Simulation summary

crystal, symmetry, method, result
rhombohedral AgAuGa2O4, R3m, HSE06, calculated E_g (direct) 2.68 eV
tetragonal NaBiFe2O5, P4/mmm, r²SCAN+U, ΔE_f -1.60 eV atom⁻¹